Simulation summary

[HSE06 on r2SCAN geometries] In-Ga-Zn oxide (amorphous, 4:2:3 metal atomic ratio), Ga atom (bonded to 4 O; 3.69 Å from the defect) at an O vacancy holding one H (charge -1; as H on metal; the missing O was bonded to 2 In and 2 Ga; nearest metals In at 1.5 Å, Zn at 1.7 Å, In at 2.3 Å, Ga at 2.8 Å and Ga at 3.7 Å) (remark: such values missed their lab check; a learned potential made the glass; metals trap two of the electrons, and in HSE06 such forms are almost never as stable as charge +1; the sign means little, as η is near 1): quadrupole coupling C_Q of ⁷¹Ga = -18.6 MHz